Simulation summary

DFT (r2SCAN) run on N_O near the a-HfO2/a-InGaZn4O7 interface, 1.7 Å into the amorphous HfO2 from interface 2, at a site bonded to 3 Hf (remark: one site in one model; a metastable level in HSE06; includes a wider rearrangement of the stack; not converged with the cell's size; its depth differs with its charge; the same calculation in HSE06 missed its lab check) finished: trap energy ET − EV for the +3/+2 transition, with respect to the a-InGaZn4O7 valence band = 0.97 eV, trap energy ET − EV for the +2/+1 transition, with respect to the a-InGaZn4O7 valence band = 0.86 eV